{"compound": "NaLaSn2O6", "space_group": "P4/mmm", "method": "DFT (PBEsol)", "CBM effective mass [m_e]": 0.22}
{"compound": "AlTaO4", "space_group": "Cmc2_1", "system": "+2.25% shear strain between [001] and [010]", "method": "DFT (r2SCAN)", "remark": "doubtful", "CBM effective mass [m_e]": 2.30}